First-principles data

FeCoPd4Ni10 intermetallic (space group C2/m), uniaxial [010] strain of -1%
functional: BEEF-vdW
calculated bandgap energy: 0.00 eV

Li2TaO3 (space group C2/m), Imm2 order
functional: PBEsol
density of states within about 0.4 eV of the Fermi energy: 0.190 states/eV per atom
total energy with respect to the C2/m-ordered phase: -19.32 meV/atom

YZr2Al4 intermetallic (space group I4/mmm)
functional: PBEsol
formation energy: -0.44 eV per atom

SnHgAg2S2Se2 (space group Amm2)
functional: HSE06
remark: doubtful: it includes the strain energy of another functional's geometry
total energy with respect to the Fmm2-ordered phase: 1.099 meV/atom